DFT results

We ran PET-OMAD-S (machine-learned potential) on Mg3ZnO4 (P3m1) (+3% biaxial strain in the (11-20) plane) and found that its E(ε) − E(0) is 11.69 meV per atom and its average in-plane normal stress (+ tensile, − compressive) is 5.475 GPa. We ran GFN1-xTB (tight binding) on LiCuTi4S8 (#216) (+2% strain along the [111] axis, no transverse cell relaxation) and found that its calculated band-gap energy is 0.00 eV. We ran PBE on ZrTaC2 (R3m) and found that its D(E) averaged from about 0.2 eV below to about 0.2 eV above E_F is 0.384 states/eV per atom and its mean magnitude of the group velocity on the Fermi surface is 4.725 10⁵ m/s. We ran LDA on Sb (Im-3m) and found that its D(E) averaged from about 0.4 eV below to about 0.4 eV above E_F is 0.635 states/eV per atom.